| compound | symmetry | case | functional | substitution energy E_sub [eV] |
|---|---|---|---|---|
| Sn2S3Se | P3m1 | As substituting for S (site 3 of 3), 1 in 12 | PET-OMat-S+D3(BJ) (machine-learned potential) | 1.71 |